r2SCAN with HSE06 band edges run on Ba₃HfF₁₀ in #63, K replacing Ba, multiplicity 4, Wyckoff letter c, fractional position 0, 0.11, 0.25 (remark: further charges may be stable) finished: emission width at 300 K (electron capture at charge 0) = 1.04 eV
r2SCAN with HSE06 band edges run on ordered CaSe₀.₂S₀.₈ in #12, Li replacing Ca, 4i Wyckoff site with reduced coordinates (0.4, 0, 0.6) (remark: further charges may be stable) finished: emission width at 300 K (electron capture at charge 0) = 0.40 eV
r2SCAN with HSE06 band edges run on Cu₂MgSiSe₂S₂ in #42, vanadium replacing Mg (remark: further charges may be stable) finished: emission width at 300 K (electron capture at charge +1) = 0.30 eV
r2SCAN with HSE06 band edges run on CaAl₂O(BO₃)₂ in #167, missing O atom, Wyckoff position 6a (0, 0, 0.25) (remark: further charges may be stable) finished: emission width at 300 K (electron capture at charge +1) = 0.84 eV
r2SCAN+rVV10 with HSE06 band edges run on Ba2BiInSe5 in Cmc21, N on Se's site, site 4a at 0 0.04 0.63 (remark: further charges may be stable) finished: emission width at 300 K (electron capture at charge 0) = 0.35 eV
r2SCAN with HSE06 band edges run on α-CaAlF₅ in #15, Ca interstitial (remark: further charges may be stable) finished: emission width at 300 K (hole capture at charge +1) = 0.81 eV
r2SCAN with HSE06 band edges run on Ba₆SnNb₄O₁₈ in #166, N replacing O, Wyckoff position 18h (0.16, 0.84, 0.69) (remark: further charges may be stable) finished: emission width at 300 K (electron capture at charge 0) = 0.70 eV
r2SCAN with HSE06 band edges run on Y₂ZnO₄ in #12, Mg replacing Y, 4i Wyckoff site with reduced coordinates (0.11, 0, 0.45) finished: emission width at 300 K (electron capture at charge 0) = 0.76 eV
DD-RSH-CAM run on tetragonal BaTiO3 in P4mm, interstitial O (remark: By its imaginary polar vibration the perfect crystal would distort at 0 K, and these numbers are for the undistorted form) finished: emission width at 300 K (electron capture at charge +1) = 0.94 eV
r2SCAN with HSE06 band edges run on pyrochlore Tm₂Ti₂O₇, Ti antisite on the Tm site (remark: further charges may be stable) finished: emission width at 300 K (hole capture at charge 0) = 0.65 eV
r2SCAN with HSE06 band edges run on Ba₄TiN₄ in #2, missing N atom, 2i Wyckoff site with reduced coordinates (0.08, 0.64, 0.14) (remark: further charges may be stable) finished: emission width at 300 K (electron capture at charge +2) = 0.32 eV
r2SCAN with HSE06 band edges run on ordered BaHf₀.₅Ti₀.₅O₃ in #99, Nb replacing Hf finished: emission width at 300 K (hole capture at charge 0) = 0.43 eV
HSE06 run on PbZrO₃ in #55, Nb replacing Zr finished: emission width at 300 K (hole capture at charge 0) = 0.68 eV
r2SCAN with HSE06 band edges run on Ca5ZnO6 in C2/m, interstitial O finished: emission width at 300 K (hole capture at charge -1) = 0.81 eV
r2SCAN with HSE06 band edges run on AgSnO(PO₄) in #15, missing Ag atom (remark: further charges may be stable) finished: emission width at 300 K (electron capture at charge 0) = 0.63 eV
r2SCAN+rVV10 with HSE06 band edges run on CuInGeSe₄ in #82, Sb replacing Ge finished: emission width at 300 K (hole capture at charge -1) = 0.29 eV
r2SCAN with HSE06 band edges run on orthorhombic-I ZrO₂, Li interstitial (remark: further charges may be stable) finished: emission width at 300 K (hole capture at charge 0) = 0.56 eV
r2SCAN with HSE06 band edges run on BaZn(CO3)F2 in P63/m, Li on Zn's site (remark: further charges may be stable) finished: emission width at 300 K (electron capture at charge 0) = 0.90 eV
r2SCAN with HSE06 band edges run on ZnAu₂F₈ in #14, O replacing F, 4e Wyckoff site, (x, y, z) = (0.07, 0.1, 0.19) (remark: further charges may be stable) finished: emission width at 300 K (hole capture at charge -1) = 0.47 eV
r2SCAN with HSE06 band edges run on ordered PbZr₀.₇₅Ti₀.₂₅O₃ in #1, Gd replacing Pb, Wyckoff position 1a (0, 0, 0) (remark: further charges may be stable) finished: emission width at 300 K (hole capture at charge 0) = 0.61 eV
r2SCAN with HSE06 band edges run on ordered In₁.₅Ga₀.₅O₃ in #148, O interstitial finished: emission width at 300 K (electron capture at charge +1) = 0.69 eV
r2SCAN with HSE06 band edges run on Cu₂WO₄ in #2, Ta replacing W, 2i Wyckoff site with reduced coordinates (0.49, 0.07, 0.82) (remark: further charges may be stable) finished: emission width at 300 K (electron capture at charge 0) = 0.29 eV
r2SCAN with HSE06 band edges run on YCoO₃ in #62, Cl replacing O, crystallographic site 8d, x/a = 0.2, y/b = 0.55, z/c = 0.69 finished: emission width at 300 K (hole capture at charge 0) = 0.32 eV
HSE06 run on beta-Si₃N₄ in #176, Mn interstitial finished: emission width at 300 K (electron capture at charge +2) = 0.55 eV
r2SCAN with HSE06 band edges run on ordered Zr₀.₇₅Ti₀.₂₅O₂ in #121, Eu replacing Zr, Wyckoff position 2a (0, 0, 0) finished: emission width at 300 K (hole capture at charge -2) = 0.46 eV
r2SCAN+rVV10 with HSE06 band edges run on chalcopyrite CuInTe₂, missing Te atom finished: emission width at 300 K (hole capture at charge -1) = 0.23 eV
r2SCAN with HSE06 band edges run on LaAsO4 in I41/a, N on O's site finished: emission width at 300 K (electron capture at charge 0) = 0.70 eV
r2SCAN with HSE06 band edges run on skutterudite Ge₃Ir₂S₃, Br replacing S, 18f (0.03, 0.19, 0.83) finished: emission width at 300 K (hole capture at charge -1) = 0.35 eV
r2SCAN with HSE06 band edges run on ZnSc₂O₄ spinel, missing O atom (remark: further charges may be stable) finished: emission width at 300 K (hole capture at charge +1) = 0.69 eV
DD-RSH-CAM run on β-SiC, Rh replacing Si (remark: further charges may be stable) finished: emission width at 300 K (hole capture at charge 0) = 0.38 eV
r2SCAN with HSE06 band edges run on Ba₂LaNbO₆ in #12, Cr replacing Nb finished: emission width at 300 K (electron capture at charge 0) = 0.62 eV
r2SCAN with HSE06 band edges run on BaZnGaF₇ in #14, missing F atom, 4e Wyckoff site, (x, y, z) = (0.02, 0.52, 0.73) (remark: further charges may be stable) finished: emission width at 300 K (hole capture at charge -1) = 0.87 eV